cubic As3BiGa4 [P-43m, #215]
functional: LDA
volume: 24.2 Å3/atom